First-principles data

We ran r²SCAN (on a learned potential's structure, mesh ang: 32) on the C-doped Mo Σ5(310) GB (interstitial site 1) and found that its grain boundary segregation energy per defect is -2.44 eV and its grain boundary energy is -0.62 J/m^2.